With PBEsol ΔSCF on r2SCAN+rVV10 geometries, we obtain for a C atom (in C5H7O2; bonded to 3 H and C; C-C 1.49 Å) of reacted acetylacetone (enol) (split into C5H7O2 (on Si) and H (on O)) on dried amorphous SiO2, with strained, exposed Si and 1.4 free OH per nm² (coverage 0.69 per nm²) (remark: not checked against measurements; one small patch, and a learned potential made the glass; the surface is metastable, as it has a lower form; other products may be lower) a C 1s XPS chemical shift vs. C bonded to 3 H and one C (1.50 Å bond to its heavy neighbor) in gaseous acetylacetone of 0.14 eV.
Calculations on a C atom (in C2H5; bonded to 3 H and C) of reacted GaEt3 (split into C4H10Ga (on Ru) and C2H5 (on Ru)) on Ru(0001)-(2×2) with 0.25 ML of O in hcp sites (adsorption density 0.99 nm⁻²) with PBEsol ΔSCF on r2SCAN+rVV10 geometries (remark: not checked against measurements; other products may be lower) yield a C 1s binding energy shift relative to C bonded to 3 H and C in gas-phase triethylgallium, after adding the work function of the adsorbate-free surface of -1.29 eV.